Simulation summary

According to DFT-HSE06, Ca6Cd3Ga2Mg (No. 107) has a calculated band-gap energy of 0.00 eV.
At the DFT-PBEsol level, Rh2TaV (No. 123) shows a calculated band-gap energy of 0.00 eV.